Computed values

AlN, calcium–beryllium complex (Ca_Al–Be_Al), charge -1, spin 1/2, about C1 symmetry, nucleus: N with 1 Be at 1.79 Å, 2 Al at 1.90 to 1.92 Å and 1 Ca at 2.21 Å, with the most spin by r²SCAN on HSE06 geometries (remark: in a test radical the isotropic part was over 25% off the all-electron value) => ¹⁴N Fermi contact hyperfine constant 47.9 MHz, ¹⁴N anisotropic hyperfine constant b (A∥ = a + 2b) 34.7 MHz